Simulation summary

Pt<sub>2</sub>STe, two-dimensional (2D) nanosheet; DFT (PBEsol); lattice constant a: 3.739 Å; mean distance to the nearest neighbour: 2.450 Å; height between the outermost atoms: 3.873 Å; shortest distance from Te to its first shell of neighbours: 2.577 Å; longest distance from Te to its first shell of neighbours: 2.577 Å
cubic perovskite cesium thallium trichloride in Fm-3m, #225, ε_[111] = +3%, uniaxial; HSE06@PBE; computed band gap: 0.9 eV; vs measured: unstrained CsTlCl3 (perovskite): optical gap 2.5 eV (approximate value)